Relaxed structures from a DFT study of these cases:
- an O vacancy with added H near the interface of amorphous HfO2 on amorphous Al2O3
- an O vacancy near the interface of amorphous HfO2 on amorphous Al2O3

They can include metastable forms and reference structures, such as a clean host or a free molecule. Learned potentials proposed many of the starting structures, and made any amorphous part.

A periodic cell (Al52HHf40O157, charge +3), relaxed in HSE06:
250
Lattice="11 0 0 0 11 0 0 0 23.3476" pbc="T T T"
Al 3.283 7.178 0.037
O 0.741 4.541 0.158
Hf 0.024 6.565 0.267
Hf 1.203 9.512 0.296
Hf 4.695 2.321 0.435
O 2.433 0.185 0.515
O 9.653 3.108 0.523
O 3.738 5.479 0.538
O 7.036 7.285 0.657
Hf 8.17 1.846 0.82
Hf 4.484 10.012 1.002
Hf 8.008 8.966 1.102
O 1.715 7.632 1.171
O 9.932 8.168 1.172
O 4.38 7.836 1.36
O 7.453 5.008 1.539
O 8.508 10.976 1.522
O 0.954 1.933 1.629
Hf 5.355 5.845 1.815
O 5.057 3.766 1.932
O 6.236 9.81 1.938
O 4.389 1.149 2.001
O 10.161 5.604 2.002
Hf 0.043 3.742 2.116
O 0.804 9.894 2.287
O 7.05 1.782 2.646
Hf 2.286 0.707 2.684
O 3.372 9.919 2.674
O 1.641 4.405 2.973
Hf 2.86 7.969 3.075
Hf 10.619 8.386 3.117
Hf 8.431 5.254 3.239
O 8.374 9.038 3.198
O 3.894 6.265 3.353
Hf 7.3 10.899 3.412
O 9.493 3.464 3.496
O 6.593 6.437 3.495
Hf 5.223 2.599 3.609
O 1.107 7.216 3.654
O 3.399 1.797 4.066
O 9.382 6.934 4.145
O 1.142 0.88 4.337
O 7.026 3.999 4.316
O 8.899 0.598 4.45
Hf 2.556 5.079 4.535
O 4.452 4.184 4.571
Hf 7.469 7.89 4.73
O 10.695 9.181 4.944
Hf 8.288 2.53 4.98
O 3.149 8.407 5.009
O 6.357 1.54 5.093
O 6.573 9.779 5.098
Hf 10.666 0.124 5.376
O 1.773 3.444 5.476
Hf 5.715 5.511 5.509
O 7.709 6.034 5.788
O 5.678 7.523 5.765
Hf 2.531 1.558 5.94
O 1.286 6.032 5.95
O 4.087 0.159 6.01
Hf 10.445 7.12 6.031
O 9.977 5.009 6.125
Hf 4.559 9.187 6.074
O 10.212 2.075 6.202
O 8.644 8.431 6.247
O 3.793 5.583 6.597
O 1.318 10.999 6.695
O 4.14 2.69 6.768
O 8.043 3.146 6.863
Hf 0.507 3.938 6.922
Hf 5.476 1.18 7.156
O 0.791 8.209 7.266
Hf 7.758 9.789 7.336
O 9.745 10.641 7.327
O 7.517 0.775 7.449
O 6.193 4.935 7.448
Hf 8.344 5.069 7.46
Hf 2.396 6.879 7.539
O 1.603 2.321 7.788
O 3.617 8.568 7.839
O 5.726 10.022 7.751
O 9.634 6.779 7.871
Hf 9.216 1.718 8.027
Hf 4.482 4.151 8.157
O 1.502 5.101 8.235
Hf 0.544 9.987 8.19
O 10.022 3.624 8.47
O 3.806 0.64 8.621
O 5.631 2.534 8.765
O 8.173 9.047 9.13
O 10.869 0.841 9.344
O 3.974 5.896 9.291
Hf 4.248 9.802 9.404
Hf 2.288 1.616 9.539
O 8.421 5.475 9.57
O 1.769 7.137 9.571
O 8.156 2.303 9.739
O 3.028 3.52 9.651
O 2.032 10.156 9.689
Hf 9.376 7.418 9.77
O 10.678 9.066 9.855
O 5.687 8.37 10.078
Hf 1.987 5.157 10.18
Hf 9.25 3.789 10.368
O 5.831 10.945 10.413
Hf 5.762 2.058 10.709
O 0.352 4.193 10.84
Hf 4.631 6.904 10.864
Hf 7.251 9.616 10.911
Hf 1.329 8.534 10.97
O 3.808 1.632 11.148
O 5.676 4.055 11.059
O 3.429 8.561 11.178
Hf 10.576 0.376 11.31
O 10.812 6.928 11.361
O 8.217 7.732 11.357
O 1.301 1.635 11.521
O 8.601 0.022 11.604
O 9.85 2.354 11.843
O 2.966 5.871 11.929
O 8.476 4.849 12.131
O 6.08 6.457 12.221
Al 0.384 3.237 12.339
Al 6.661 4.771 12.253
O 0.519 9.866 12.263
O 6.921 2.1 12.466
Al 2.845 1.583 12.645
Al 9.889 6.103 12.597
O 6.916 9.184 12.852
Al 8.523 1.312 13.035
Al 7.379 7.468 12.969
H 3.493 8.312 12.951
O 1.885 3.145 13.382
O 10.569 4.666 13.372
O 2.475 10.954 13.411
O 10.261 0.658 13.592
O 4.503 1.309 13.608
Al 3.13 6.013 13.669
O 8.855 6.856 13.797
O 3.497 7.774 13.767
O 6.847 4.355 13.968
Al 0.749 10.617 14.015
Al 6.114 1.84 14.079
Al 8.711 4.319 14.105
O 7.247 0.489 14.349
O 8.884 2.604 14.281
Al 3.966 10.777 14.315
O 4.612 5.633 14.477
Al 6.923 9.757 14.519
O 6.688 7.468 14.743
O 5.146 9.533 14.758
Al 4.92 7.628 14.912
Al 1.539 3.94 14.98
O 2.048 5.661 15.008
O 0.44 9.292 15.034
Al 10.381 1.922 15.07
O 0.982 1.087 15.243
Al 5.659 4.507 15.275
O 5.579 2.726 15.574
O 10.939 3.603 15.627
O 8.299 9.232 15.565
Al 8.364 7.301 15.665
O 8.599 5.091 15.778
O 3.521 0.155 15.932
O 2.638 3.162 16.096
O 10.08 7.047 16.232
Al 2.325 1.391 16.267
O 9.602 1.107 16.387
Al 10.353 5.192 16.489
O 4.322 7.303 16.53
Al 0.187 8.416 16.462
Al 9.123 10.397 16.59
Al 2.435 6.273 16.814
O 5.97 4.948 16.964
O 1.716 7.877 17.214
O 0.891 5.452 17.313
Al 4.315 10.499 17.347
Al 5.693 2.385 17.364
Al 7.758 4.867 17.412
O 7.483 7.066 17.354
O 7.395 2.951 17.544
O 10.418 9.701 17.553
Al 8.619 1.721 17.684
Al 5.709 7.573 17.652
O 5.561 9.317 17.747
O 8.009 0.056 17.788
O 5.475 0.726 17.852
O 2.639 1.587 17.94
Al 2.695 3.438 17.896
O 9.679 4.539 18.038
O 3.315 5.216 17.955
O 2.882 10.12 18.285
O 4.511 3.201 18.486
Al 5.018 5.013 18.539
Al 2.114 8.639 18.74
Al 6.695 10.389 18.711
O 1.264 3.564 18.979
Al 0.266 5.041 19.03
O 5.449 6.666 19.126
O 9.283 2.106 19.231
O 7.665 5.2 19.171
Al 10.71 10.389 19.22
Al 7.956 7.059 19.305
Al 2.658 0.537 19.428
O 7.425 8.899 19.453
O 0.838 0.679 19.58
O 9.646 7.13 19.594
Al 8.865 3.911 19.65
O 0.703 9.037 19.706
O 1.103 6.337 19.943
O 3.102 7.938 19.967
O 6.747 0.438 20.23
Al 0.969 2.355 20.236
O 5.343 4.515 20.319
O 2.726 2.021 20.441
O 9.448 10.746 20.378
Al 3.967 3.252 20.479
Al 10.985 7.629 20.501
Al 8.319 1.302 20.576
O 10.341 4.285 20.569
O 3.831 10.66 20.567
Al 2.676 6.346 20.799
O 7.861 3.071 20.874
Al 5.746 6.159 21.025
O 2.96 4.58 21.139
O 7.269 7.062 21.08
Al 7.234 8.808 21.206
Al 4.007 8.889 21.19
Al 5.316 0.332 21.333
O 5.083 2.294 21.469
O 5.654 9.408 21.636
Al 6.416 3.528 21.674
O 4.323 6.997 21.739
O 0.449 2.446 21.933
Al 9.572 10.618 22.127
O 0.085 8.159 22.216
O 8.56 1.038 22.336
Al 10.372 3.904 22.371
O 6.389 5.135 22.428
O 1.917 6.384 22.433
O 8.371 9.351 22.46
O 9.434 5.58 22.719
O 3.119 8.987 22.797
Al 2.489 4.594 22.917
O 0.11 10.977 22.855
O 5.206 0.421 23.094
O 2.824 2.834 23.24
Al 1.35 1.573 23.25
O 6.644 2.742 23.314
Al 7.764 5.813 23.299

A periodic cell (Al52HHf40O157, charge +2, net moment 1 μB), relaxed in HSE06:
250
Lattice="11 0 0 0 11 0 0 0 23.3476" pbc="T T T"
Al 3.301 7.153 0.027
O 0.746 4.505 0.15
Hf 0.042 6.537 0.243
Hf 1.185 9.483 0.326
Hf 4.686 2.274 0.43
O 2.41 0.153 0.547
O 9.665 3.063 0.508
O 3.752 5.446 0.535
O 7.108 7.247 0.618
Hf 8.161 1.828 0.802
Hf 4.491 9.987 0.988
O 10.034 8.211 1.145
Hf 8.05 8.926 1.063
O 1.731 7.597 1.176
O 4.397 7.82 1.35
O 8.568 10.97 1.485
O 7.452 4.977 1.588
O 0.97 1.922 1.671
Hf 5.342 5.805 1.846
O 6.302 9.81 1.787
O 4.395 1.125 2.006
O 5.048 3.738 1.958
O 10.165 5.619 2.015
Hf 0.035 3.744 2.123
O 0.868 9.85 2.342
O 7.056 1.755 2.646
Hf 2.328 0.704 2.736
O 3.425 9.915 2.698
O 1.63 4.385 3.003
Hf 2.865 7.983 3.085
Hf 10.631 8.35 3.13
O 8.42 9.014 3.156
Hf 8.425 5.264 3.314
O 3.874 6.264 3.323
Hf 7.365 10.864 3.335
O 9.51 3.474 3.524
O 6.579 6.444 3.508
Hf 5.27 2.619 3.656
O 1.133 7.19 3.706
O 3.451 1.823 4.12
O 9.402 6.967 4.183
O 7.056 3.972 4.345
O 1.232 0.837 4.425
O 8.921 0.545 4.489
Hf 2.578 5.089 4.527
O 4.49 4.231 4.598
Hf 7.45 7.924 4.733
O 6.317 9.725 4.702
Hf 8.35 2.499 5.03
O 3.205 8.405 5.027
O 10.737 9.155 4.976
O 6.411 1.582 5.198
Hf 10.723 0.111 5.449
O 1.831 3.498 5.541
Hf 5.759 5.527 5.601
O 7.763 6.029 5.737
O 5.721 7.538 5.86
Hf 2.589 1.624 6.045
O 1.41 6.062 6.023
Hf 4.638 9.279 5.995
O 4.137 0.246 6.107
O 10.102 5.124 6.143
Hf 10.549 7.198 6.061
O 10.262 2.059 6.167
O 8.526 8.631 6.231
O 3.886 5.606 6.72
O 1.395 0.03 6.812
O 4.248 2.79 6.905
O 8.13 3.185 6.891
Hf 0.652 4.154 7.027
Hf 5.608 1.265 7.201
O 0.912 8.223 7.299
O 9.889 10.636 7.406
O 6.315 5.019 7.524
Hf 8.44 5.12 7.479
O 7.688 0.838 7.583
Hf 2.58 6.963 7.572
Hf 7.915 9.848 7.609
O 5.861 10.109 7.687
O 1.608 2.452 7.837
O 9.583 6.958 7.841
O 3.696 8.689 7.846
Hf 9.413 1.812 8.056
Hf 0.647 9.977 8.308
O 10.072 3.814 8.411
Hf 4.67 4.182 8.352
O 1.456 5.427 8.422
O 3.883 0.813 8.725
O 5.869 2.546 8.837
O 3.916 6.088 9.349
O 0.009 0.818 9.374
O 8.44 9.245 9.389
Hf 4.358 9.934 9.392
O 8.405 5.503 9.546
Hf 2.207 1.739 9.638
O 3.173 3.621 9.68
Hf 9.429 7.321 9.848
O 2.125 10.363 9.772
O 1.904 7.468 9.933
O 0.051 8.658 9.92
O 8.882 2.184 9.996
O 5.863 8.452 10.021
Hf 2.071 5.274 10.314
O 5.884 10.995 10.424
O 0.818 3.712 10.525
Hf 9.578 4.04 10.507
Hf 5.533 2.027 10.779
O 5.545 4.085 10.889
O 10.616 6.014 10.949
Hf 4.704 7.104 10.915
O 3.67 8.854 11.135
Hf 7.289 9.647 11.082
Hf 10.193 0.888 11.295
O 3.685 1.574 11.259
Hf 1.577 9.113 11.304
O 8.437 7.878 11.511
O 1.278 1.442 11.628
O 8.281 0.286 11.77
O 8.288 4.429 12.048
O 3.096 6.143 11.99
O 10.179 2.737 12.122
Al 6.562 4.718 12.109
O 6.222 6.483 12.09
O 10.981 10.134 12.095
Al 0.879 3.189 12.236
O 6.453 2.08 12.633
Al 2.744 1.244 12.75
Al 10.662 6.239 12.723
H 0.687 7.578 12.824
O 0.694 4.838 13.049
Al 7.552 7.343 13
O 6.871 9.093 12.993
O 2.155 10.39 13.162
Al 8.11 1.343 13.31
O 2.252 2.954 13.357
O 9.067 6.3 13.56
O 4.216 0.657 13.663
O 9.831 0.739 13.669
Al 3.043 6.451 13.734
O 6.634 4.556 13.883
Al 0.33 10.674 13.869
Al 8.407 4.524 14.007
O 3.552 8.146 13.999
Al 5.621 1.561 14.145
O 8.635 2.789 14.294
Al 3.595 10 14.268
O 7.008 0.485 14.489
O 4.521 5.851 14.488
Al 1.53 4.076 14.687
Al 6.861 9.728 14.657
O 0.903 1.189 14.837
O 6.808 7.319 14.751
Al 10.226 2.103 14.897
O 2.035 5.811 15.053
Al 4.979 7.578 15.051
Al 5.479 4.57 15.177
O 5.194 9.487 15.245
O 10.852 9.62 15.198
O 10.827 3.823 15.284
O 5.244 2.784 15.391
O 8.244 9.196 15.621
O 8.441 5.185 15.808
O 3.067 10.771 15.779
Al 8.224 7.324 15.926
Al 2.199 1.319 16.04
O 2.389 3.17 15.988
O 9.993 7.077 16.199
O 9.684 1.21 16.325
Al 10.243 5.177 16.433
Al 9.34 10.417 16.369
Al 0.075 8.45 16.504
O 4.351 7.331 16.675
Al 2.284 6.24 16.824
O 5.884 4.876 16.902
Al 4.329 10.31 17.034
Al 5.533 2.377 17.168
O 1.641 7.903 17.152
O 5.322 0.707 17.338
O 0.736 5.482 17.323
O 7.271 2.839 17.359
Al 7.666 4.648 17.354
O 7.373 7.16 17.499
Al 8.545 1.657 17.57
O 10.377 9.694 17.626
O 8.04 10.981 17.612
O 2.505 1.525 17.741
Al 2.559 3.363 17.782
Al 5.632 7.616 17.835
O 9.601 4.371 17.935
O 3.212 5.155 17.881
O 5.534 9.335 18.006
O 2.956 10.06 18.214
O 4.424 3.152 18.404
Al 4.917 4.965 18.461
Al 2.117 8.644 18.698
Al 6.871 10.265 18.685
O 1.182 3.533 18.936
Al 0.175 5.033 19.021
O 9.143 2.055 19.146
O 7.637 5.118 19.085
O 5.323 6.57 19.182
Al 10.703 10.372 19.24
Al 2.686 0.5 19.262
Al 8.019 6.966 19.286
O 9.738 6.875 19.511
O 7.641 8.862 19.494
O 0.861 0.632 19.554
Al 8.834 3.836 19.604
O 0.681 8.98 19.679
O 1.135 6.253 19.944
O 3.066 7.915 19.954
O 6.707 0.431 20.092
Al 1.003 2.307 20.197
O 2.757 1.995 20.279
O 5.36 4.428 20.268
Al 3.982 3.211 20.399
O 9.453 10.779 20.388
Al 8.27 1.276 20.535
O 10.292 4.224 20.542
Al 0.016 7.544 20.458
O 3.779 10.643 20.545
Al 2.698 6.308 20.789
O 7.857 3.041 20.882
Al 5.725 6.09 20.988
O 7.264 6.987 21.003
O 2.991 4.532 21.13
Al 7.245 8.727 21.2
Al 3.981 8.889 21.15
Al 5.286 0.3 21.257
O 5.071 2.244 21.432
O 5.663 9.379 21.536
Al 6.392 3.486 21.646
O 4.323 6.966 21.727
O 0.482 2.408 21.909
Al 9.545 10.624 22.13
O 0.076 8.076 22.172
O 8.477 1.003 22.315
Al 10.377 3.862 22.346
O 6.393 5.094 22.408
O 1.935 6.341 22.433
O 8.387 9.308 22.429
O 9.438 5.526 22.725
O 3.115 8.964 22.79
Al 2.504 4.56 22.901
O 0.078 10.946 22.887
O 5.153 0.383 23.037
O 2.82 2.796 23.236
Al 1.341 1.548 23.281
O 6.617 2.72 23.309
Al 7.771 5.723 23.327

A periodic cell (Al52HHf40O157, charge +2, net moment 1 μB), relaxed in HSE06:
250
Lattice="11 0 0 0 11 0 0 0 23.3476" pbc="T T T"
Al 3.31 7.147 0.053
O 0.745 4.503 0.168
Hf 0.033 6.535 0.282
Hf 1.181 9.488 0.313
Hf 4.696 2.243 0.42
O 2.406 0.158 0.527
O 9.665 3.062 0.518
O 3.754 5.445 0.561
O 7.064 7.232 0.623
Hf 8.166 1.816 0.778
Hf 8.013 8.922 1.042
Hf 4.48 9.975 1.007
O 1.686 7.612 1.243
O 9.972 8.178 1.161
O 4.39 7.813 1.376
O 8.564 10.958 1.458
O 7.457 4.979 1.591
O 0.973 1.929 1.669
Hf 5.358 5.81 1.849
O 6.295 9.808 1.785
O 5.054 3.719 1.939
O 4.405 1.081 1.999
O 10.163 5.598 2.025
Hf 0.046 3.744 2.141
O 0.794 9.921 2.307
O 7.049 1.752 2.592
Hf 2.319 0.707 2.719
O 3.356 9.887 2.682
O 1.634 4.428 3.009
Hf 2.821 7.966 3.126
Hf 10.558 8.483 3.119
O 8.418 9.048 3.15
Hf 8.442 5.279 3.317
O 3.857 6.264 3.341
Hf 7.362 10.882 3.333
O 9.533 3.479 3.539
O 6.574 6.439 3.5
Hf 5.296 2.593 3.615
O 1.023 7.309 3.838
O 3.442 1.856 4.071
O 9.403 7.01 4.164
O 7.087 3.962 4.335
O 1.24 0.825 4.412
O 8.95 0.57 4.459
Hf 2.667 4.999 4.541
O 4.552 4.207 4.57
O 6.263 9.711 4.608
Hf 7.461 7.944 4.724
Hf 8.389 2.509 5.027
O 3.205 8.421 5.032
O 10.682 9.197 5.027
O 6.459 1.554 5.137
Hf 10.73 0.149 5.471
O 1.84 3.448 5.521
Hf 5.796 5.522 5.57
O 7.799 6.038 5.68
O 5.733 7.524 5.838
Hf 10.81 7.161 5.898
O 4.179 0.241 5.992
Hf 2.627 1.59 6.011
O 1.545 6.016 6.025
Hf 4.672 9.273 5.961
O 10.199 5.129 6.086
O 10.298 2.075 6.186
O 8.379 8.765 6.23
O 3.949 5.57 6.705
O 1.412 0.045 6.79
O 4.285 2.783 6.831
O 8.214 3.231 6.878
Hf 0.718 4.154 7.022
Hf 5.629 1.264 7.13
O 1.055 8.203 7.273
Hf 8.511 5.173 7.392
O 7.715 0.91 7.528
O 6.379 4.976 7.46
O 9.909 10.682 7.466
Hf 7.914 9.927 7.643
O 5.876 10.152 7.625
Hf 2.69 6.948 7.66
O 9.687 7.016 7.707
O 1.662 2.454 7.818
O 3.792 8.684 7.866
Hf 9.436 1.857 8.074
Hf 4.741 4.161 8.299
Hf 0.678 9.94 8.279
O 10.164 3.837 8.43
O 1.548 5.385 8.428
O 3.881 0.805 8.532
O 5.896 2.519 8.799
O 4.139 5.931 9.313
O 0.046 0.911 9.426
O 8.439 5.536 9.43
O 8.402 9.215 9.411
Hf 4.368 10.007 9.362
Hf 2.283 1.652 9.523
O 3.245 3.513 9.714
Hf 9.456 7.396 9.67
O 2.15 10.389 9.664
O 0.028 8.723 9.833
O 8.829 2.28 10.001
O 2.311 7.354 9.963
O 5.807 8.49 10.041
O 6.045 0.013 10.246
Hf 2.257 5.242 10.306
Hf 9.642 4.138 10.453
O 0.774 3.952 10.669
Hf 5.703 2.014 10.758
Hf 4.457 7.244 10.842
O 5.727 4.001 10.961
O 10.442 6.175 10.96
O 3.862 1.296 11.101
Hf 7.25 9.612 11.068
Hf 1.541 8.95 11.243
O 3.652 9.101 11.197
Hf 10.167 0.885 11.301
O 8.37 7.739 11.54
O 1.466 1.526 11.701
O 8.296 0.249 11.758
O 3.172 6.019 12.024
O 0.025 10.167 12.041
O 10.189 2.759 12.083
O 8.346 4.889 12.092
O 5.954 6.573 12.125
Al 0.892 3.13 12.217
Al 6.542 4.89 12.153
Al 9.43 6.447 12.414
Al 2.906 0.767 12.464
O 6.479 1.964 12.68
O 6.679 9.226 12.995
Al 7.078 7.508 13.13
O 2.139 10.27 13.147
O 1.93 3.82 13.35
Al 8.092 1.248 13.369
O 10.268 5.227 13.495
O 4.181 0.585 13.671
O 9.842 0.719 13.652
Al 2.923 6.34 13.734
Al 0.33 10.651 13.847
O 6.684 4.607 13.903
O 8.552 6.932 13.889
Al 8.511 4.507 14.072
H 10.839 5.71 14.1
O 3.428 8.072 14.07
Al 5.604 1.483 14.167
O 8.663 2.759 14.251
Al 3.498 9.916 14.342
O 6.982 0.421 14.572
O 4.392 5.769 14.585
O 0.942 1.259 14.751
Al 6.721 9.655 14.773
Al 10.248 2.091 14.901
O 6.468 7.527 14.881
Al 1.535 4.091 15.004
O 1.893 5.855 15.133
Al 5.466 4.532 15.164
Al 4.731 7.522 15.166
O 10.843 9.637 15.202
O 5.018 9.526 15.348
O 5.263 2.75 15.367
O 10.862 3.746 15.48
O 8.198 9.184 15.63
Al 8.239 7.297 15.734
O 8.471 5.144 15.81
O 2.939 10.735 15.805
O 2.514 3.117 16.048
Al 2.165 1.295 16.059
O 10.001 7.055 16.214
O 9.677 1.184 16.306
Al 9.298 10.396 16.365
Al 10.242 5.196 16.521
Al 0.054 8.444 16.507
O 4.187 7.283 16.803
O 5.844 4.854 16.898
Al 2.308 6.28 16.915
Al 4.29 10.293 17.024
Al 5.537 2.369 17.163
O 1.599 7.92 17.2
O 5.271 0.702 17.311
O 7.274 2.855 17.353
Al 7.63 4.711 17.359
O 0.752 5.481 17.392
O 7.379 7.058 17.42
Al 8.542 1.662 17.554
O 10.346 9.689 17.627
O 8.009 10.992 17.6
O 2.435 1.487 17.773
Al 5.641 7.573 17.812
Al 2.577 3.314 17.863
O 9.592 4.404 17.995
O 3.189 5.117 17.958
O 5.536 9.3 17.955
O 2.962 10.044 18.248
O 4.429 3.114 18.422
Al 4.905 4.939 18.488
Al 2.098 8.645 18.731
Al 6.851 10.242 18.659
O 1.158 3.509 18.966
O 9.147 2.039 19.134
Al 0.164 5.017 19.073
O 7.598 5.102 19.108
O 5.341 6.556 19.182
Al 10.678 10.354 19.241
Al 2.663 0.477 19.292
Al 8.008 6.946 19.261
O 7.616 8.827 19.448
O 9.719 6.874 19.539
O 0.84 0.602 19.601
Al 8.81 3.822 19.604
O 0.656 8.971 19.703
O 1.105 6.232 20.015
O 3.042 7.894 19.978
O 6.683 0.402 20.073
Al 0.978 2.282 20.218
O 2.74 1.988 20.284
O 5.324 4.421 20.289
Al 3.958 3.203 20.441
O 9.415 10.746 20.375
Al 8.248 1.254 20.508
Al 10.992 7.539 20.491
O 10.256 4.202 20.571
O 3.749 10.626 20.577
O 7.809 3.005 20.842
Al 2.68 6.296 20.827
Al 5.728 6.086 20.991
O 7.266 6.98 21.002
O 2.968 4.523 21.169
Al 7.242 8.717 21.166
Al 3.972 8.865 21.164
Al 5.275 0.271 21.255
O 5.054 2.225 21.448
O 5.658 9.359 21.506
Al 6.379 3.475 21.643
O 4.322 6.953 21.74
O 0.482 2.409 21.928
Al 9.532 10.613 22.12
O 0.077 8.085 22.205
O 8.475 1 22.289
Al 10.377 3.864 22.366
O 6.401 5.082 22.401
O 8.367 9.297 22.414
O 1.937 6.351 22.482
O 9.439 5.534 22.742
O 3.114 8.946 22.812
Al 2.504 4.558 22.939
O 0.067 10.937 22.871
O 5.159 0.349 23.034
Al 1.346 1.553 23.282
O 6.618 2.71 23.296
O 2.829 2.792 23.254
Al 7.766 5.722 23.328
